{"compound": "CoYbH₃", "space_group": "Pm-3m", "method": "r2SCAN", "magnetic moment [μB/atom]": 0.00}
{"compound": "Rh₃Co₇", "space_group": "C2/m", "method": "r2SCAN", "magnetic moment [μB/atom]": 1.68}
{"compound": "niobium ditelluride (NbTe₂)", "space_group": "R3m", "method": "r²SCAN+rVV10", "magnetic moment [μB/atom]": 0.29}
{"compound": "SrFe2OS2", "space_group": "Pmmn", "method": "r2SCAN", "magnetic moment [μB/atom]": 0.00}
{"compound": "Pu₂TlI₆", "space_group": "P-31m", "method": "r²SCAN+U", "magnetic moment [μB/atom]": 1.22}
{"compound": "Al₁₂VMg₁₆", "space_group": "R3m", "method": "r2SCAN", "magnetic moment [μB/atom]": 0.00}
{"compound": "Bi₂Ti₅As₂", "space_group": "Cmce", "method": "r2SCAN", "magnetic moment [μB/atom]": 0.00}
{"compound": "InNi₃", "space_group": "Pm-3m", "method": "r2SCAN", "magnetic moment [μB/atom]": 0.23}
{"compound": "PtNi₃O₆", "space_group": "R3", "method": "r²SCAN+U", "magnetic moment [μB/atom]": 0.40}
{"compound": "VTiO₄", "space_group": "Pmn2₁", "method": "r²SCAN+U", "magnetic moment [μB/atom]": 0.17}
{"compound": "Zn₁₃Mn", "space_group": "C2/m", "method": "r2SCAN", "magnetic moment [μB/atom]": 0.00}
{"compound": "LaCo2In9", "space_group": "P6/mmm", "method": "r2SCAN", "magnetic moment [μB/atom]": 0.00}
{"compound": "NaCr3Se3", "space_group": "P63/m", "method": "r2SCAN", "magnetic moment [μB/atom]": 0.00}
{"compound": "TiZr₂", "space_group": "Pnma", "method": "r2SCAN", "magnetic moment [μB/atom]": 0.00}
{"compound": "Sc₃Si", "space_group": "P4₂/n", "method": "r2SCAN", "magnetic moment [μB/atom]": 0.31}
{"compound": "Pt₃Fe", "space_group": "C2/m", "method": "r2SCAN", "magnetic moment [μB/atom]": 0.00, "measured": "Pt3Fe (disordered fcc, Fm-3m): saturation moment per atom 1 μB (disordered by cold working, low temperature)"}
{"compound": "gadolinium hexaboride (GdB₆)", "space_group": "Pm-3m", "method": "r2SCAN", "magnetic moment [μB/atom]": 0.00}
{"compound": "InAuAgTi", "space_group": "I-4m2", "method": "r2SCAN", "magnetic moment [μB/atom]": 0.00}
{"compound": "Pd₄Cu₃SrO₁₂", "space_group": "Im-3", "method": "r²SCAN+U", "magnetic moment [μB/atom]": 0.15}
{"compound": "ZnEuBaS₃", "space_group": "Cmcm", "method": "r²SCAN+rVV10", "magnetic moment [μB/atom]": 0.00}
{"compound": "PdIrFe", "space_group": "P4/nmm", "method": "r2SCAN", "magnetic moment [μB/atom]": 0.00}
{"compound": "ZnMnTa2O8", "space_group": "C2", "method": "r²SCAN+U", "magnetic moment [μB/atom]": 0.25}
{"compound": "RbCo2SbBr8", "space_group": "R-3", "method": "r²SCAN+U+rVV10", "magnetic moment [μB/atom]": 0.00}
{"compound": "Co₄Ba₂O₇Cl", "space_group": "P-1", "method": "r²SCAN+U", "magnetic moment [μB/atom]": 0.36}
{"compound": "MgCuO₂", "space_group": "I4₁/amd", "method": "r²SCAN+U", "magnetic moment [μB/atom]": 0.00}
{"compound": "Ti₂Zr₂Mg₃", "space_group": "Cmmm", "method": "r2SCAN", "magnetic moment [μB/atom]": 0.00}
{"compound": "ZrMnRb₂S₄", "space_group": "Fddd", "method": "r²SCAN+rVV10", "magnetic moment [μB/atom]": 0.00}
{"compound": "CrMnGeO₆", "space_group": "P4₂nm", "method": "r²SCAN+U", "magnetic moment [μB/atom]": 0.00}
{"compound": "Pt₃Pd₂", "space_group": "I4/mmm", "method": "r2SCAN", "magnetic moment [μB/atom]": 0.33}
{"compound": "In₂PtY₈", "space_group": "C2/m", "method": "r2SCAN", "magnetic moment [μB/atom]": 0.00}
{"compound": "MnBa₂S₃F₂", "space_group": "Pnma", "method": "r2SCAN", "magnetic moment [μB/atom]": 0.38}
{"compound": "Na2AgMnCl5", "space_group": "Cmc21", "method": "r²SCAN+U", "magnetic moment [μB/atom]": 0.00}